Computed values

Within r2SCAN, NiCu14Au (Amm2) is found to have a plasma frequency of 6.54 eV, an rms Fermi velocity ⟨v_F²⟩^(1/2) of 7.58 ×10⁵ m/s, an electrical resistivity times electron MFP of 9.36 ×10⁻¹⁶ Ω m², an ωp,min of 5.93 eV, a ħω_p (max) of 7.04 eV and a ρλ product along the best axis of 8.58 ×10⁻¹⁶ Ω m².
InMnCdCl₅ (C2/c) was studied in r2SCAN+U+rVV10, where its net magnetization equals 0.00 μ_B/atom.
ZnAu₃Ba₂Ge₄ (P-4m2) was studied in r2SCAN, where its N_5d(EF) of Ba in states/(eV·Ba atom) equals 0.36, its N_5d(EF) of Au in states/(eV·Au atom) equals 0.13, its N_3d(EF) of Zn in states/(eV·Zn atom) equals 0.012, its N_4s(EF) of Ge in states/(eV·Ge atom) equals 0.047 and its N_4p(EF) of Ge in states/(eV·Ge atom) equals 0.51.
Within r2SCAN, RhY₄Se₂S (P2/m) is found to have a ħω_p (intraband, unscreened) of 2.90 eV, a lowest principal unscreened plasma frequency of 2.54 eV, a lowest bulk plasmon energy of 12.06 eV, a solar absorptivity of the opaque material of 58 %, a VLT (10 nm film) of 48 % and a hyperbolic window width of 0.00 eV.
Tl₂Cu₃AsF₁₂ (R-3m) was studied in HSE06, where its calculated band gap equals 0.00 eV.
C₁₁H₁₂OS₂ (P-1) was studied in r2SCAN+rVV10 shifted to the HSE06 gap, where its calculated absorption onset energy minus bandgap equals 0.03 eV, its threshold energy for direct absorption of 10 per micrometer equals 2.97 eV, its coefficient of direct absorption for 589 nm light equals 0.00 per μm and its η_max of an ideal 0.5 μm thick solar cell (direct transitions only) equals 5.1 %.
GaCuI₃Br (P1) was studied in r2SCAN+rVV10, where its ΔE_hull equals 4 meV/atom, its cohesion energy equals 2.69 eV/atom, its calculated density equals 4.88 g/cm^3 and its DFT+SOC formation energy equals -0.512 eV/atom.
Within r2SCAN, Pd₁₂HfY₃ (P4/mmm) is found to have a plasma frequency of 3.83 eV, an rms Fermi velocity ⟨v_F²⟩^(1/2) of 6.23 ×10⁵ m/s, an electrical resistivity times electron MFP of 22.4 ×10⁻¹⁶ Ω m², an ωp,min of 3.72 eV, a ħω_p (max) of 3.89 eV and a ρλ product along the best axis of 20.3 ×10⁻¹⁶ Ω m².
Ga₂Ag₉La₃ (Immm) was studied in r2SCAN, where its average Bader charge of La equals 1.54 e, its average Bader charge of Ag equals -0.49 e and its average Bader charge of Ga equals -0.09 e.
ZnPtNb (P6₃/mmc) was studied in r2SCAN, where its hyperbolic window width equals 0.00 eV and its average interband ε₂ between 800 and 2500 nm equals 33.
monoclinic double perovskite CrSr₂SbO₆ (C2/m) was studied in r2SCAN+U, where its atomic volume equals 12.2 Å3/atom.
InZnPt₆ (P4/mmm) was studied in r2SCAN, where its number of electrons in occupied 5d states per Pt atom equals 9.0, its normalized first moment of the occupied Pt 5d projected density of states about EF equals -3.23 eV, its number of electrons in occupied 3d states per Zn atom equals 10, its normalized first moment of the occupied Zn 3d projected density of states about EF equals -7.04 eV, its number of electrons in occupied 5s states per In atom equals 1.2 and its normalized first moment of the occupied In 5s projected density of states about EF equals -6.49 eV.
LiSr3TaO6 (R-3c) was studied in r2SCAN, where its absolute value of eQV_zz/h at the strontium nucleus equals 30.9 MHz, its highest nuclear quadrupole resonance frequency of strontium equals 4.93 MHz, its tantalum electric field gradient (Vzz) equals -2.35 ×10²¹ V/m², its EFG asymmetry (Ta) equals 0.00, its absolute value of eQV_zz/h at the tantalum nucleus equals 180 MHz and its highest nuclear quadrupole resonance frequency of tantalum equals 38.7 MHz.
double perovskite Ba₂LiIO₆ was studied in r2SCAN + SOC, where its split-off energy Δso equals 0.018 eV, its magnitude of the valence-band spin splitting equals 0.00 meV, its coefficient α of the SOC-induced valence-band spin splitting equals 0.00 eV Å, its spin splitting ΔCB equals 0.00 meV and its spin-splitting strength α in the conduction band equals 0.00 eV Å.
Within r2SCAN+rVV10, TlLaSiSe4 (P21) is found to have an effective hole mass parallel to b of 0.33 m0, a m* of holes at 17° from the a-axis of 6.0 m0 and a hole effective mass at 17 degrees from the direction perpendicular to the ab plane of 19 m0.
Within r2SCAN+rVV10, NbAgBaS₄ (P2₁/m) is found to have an average Bader volume per Ag atom of 20.5 Å^3, an average Bader volume per Ba atom of 27.2 Å^3, an average Bader volume per Nb atom of 13.6 Å^3 and an average Bader volume per S atom of 29.4 Å^3.
Within r2SCAN+rVV10, FrTlBr2 (R-3m) is found to have a formation energy from the elements of -1.42 eV/atom.
Within r2SCAN shifted to the HSE06 gap, HoKP₄O₁₂ (C2/c) (remark: 4f levels left out) is found to have a threshold energy for direct absorption of 1 per micrometer of 8.27 eV, a calculated absorption onset energy minus bandgap of 0.80 eV, a threshold energy for direct absorption of 10 per micrometer of 9.03 eV, a coefficient of direct absorption for 589 nm light of 0.00 per μm and a η_max of an ideal 0.5 μm thick solar cell (direct transitions only) of 0.0 %.
InHf₂C MAX phase (P6₃/mmc) was studied in r2SCAN, where its perceptual lightness L* equals 75, its CIELAB a* (+ red, − green) equals 0.00, its b* coordinate in CIELAB colour space equals 0.00 and its chroma C* equals 1.
WMnNi6 (P4/mmm) was studied in r2SCAN, where its average Bader charge of W equals 0.85 e, its average Bader charge of Mn equals 0.71 e and its average Bader charge of Ni equals -0.26 e.
Ca₂Mn(PO₄)₂·2H₂O (P-1) was studied in r2SCAN+U, where its bulk modulus divided by modulus of rigidity equals 2.01, its P-wave velocity VP equals 6.72 km s⁻¹, its transverse sound velocity equals 3.67 km s⁻¹, its Debye sound velocity vD equals 4.10 km s⁻¹, its Debye temperature equals 563 K and its glass limit of κ_lat equals 1.7 W/m·K.
Within r2SCAN, Pt₃DyB (P4mm) is found to have a number of electrons in occupied 5d states per Dy atom of 2.0, a normalized first moment of the occupied Dy 5d projected density of states about EF of -3.76 eV, a number of electrons in occupied 5d states per Pt atom of 8.9, a normalized first moment of the occupied Pt 5d projected density of states about EF of -3.88 eV, a number of electrons in occupied 2p states per B atom of 2.6 and a normalized first moment of the occupied B 2p projected density of states about EF of -4.83 eV.
Within r2SCAN, Ir₄ScSr (F-43m) is found to have an atomic volume of 17.8 Å3/atom.
K₃HBr₂ (P-3m1) was studied in r2SCAN+rVV10, where its formation energy from the elements equals -1.40 eV/atom.
Within r2SCAN, AuLa₂S₄ (P2₁/c) is found to have an effective mass of electrons of 1.10 m0.
Ni₂MgK₃F₉ (P-3m1) was studied in r2SCAN+U, where its ΔE_hull equals 2 meV/atom and its calculated density equals 3.71 g/cm^3.
Y₂PS (P4/mmm) was studied in r2SCAN, where its closest Y–P contact distance equals 2.80 Å and its closest Y–S contact distance equals 2.80 Å.
Within r2SCAN, Hf₂CSb (R-3m) is found to have an ε2 at 0.5 eV excluding the intraband (Drude) term of 42, an ε2 at 0.75 eV excluding the intraband (Drude) term of 40, an ε2 at 1 eV excluding the intraband (Drude) term of 36, an ε2 at 1.25 eV excluding the intraband (Drude) term of 24, an ε2 at 1.5 eV excluding the intraband (Drude) term of 14 and an ε2 at 2 eV excluding the intraband (Drude) term of 13.
Within r2SCAN, CuIr₆Rh₅ (Immm) is found to have an ε2 at 3 eV excluding the intraband (Drude) term of 16 and an ε2 at 5 eV excluding the intraband (Drude) term of 4.5.
Within r2SCAN, Pd₅Sr₁₅O₂₄ (R32) is found to have a formation energy from the elements of -2.32 eV/atom.
Al₂CdTe₂Se₂ (P1) was studied in r2SCAN+rVV10, where its average Bader volume per Cd atom equals 22.6 Å^3, its average Bader volume per Al atom equals 7.4 Å^3, its average Bader volume per Te atom equals 44.7 Å^3 and its average Bader volume per Se atom equals 37.8 Å^3.
Within r2SCAN, Y₈Si₃PS₄ (R-3m) is found to have a maximum ρλ over the transport axes of 42.3 ×10⁻¹⁶ Ω m².